Computed values

We ran r²SCAN on an N dangling bond (backed by two Si) with S in place of the N near the interface of SiO2 on Si3N4 (distance from interface 1 into the amorphous Si3N4: 4.4 Å) (remark: one site in one model; not checked against measurements) and found that its passivation reaction energy (negative if exothermic) exchanging atoms with orthorhombic S8 and N2 molecules (Fermi level at mid-gap of amorphous Si3N4) is -0.31 eV.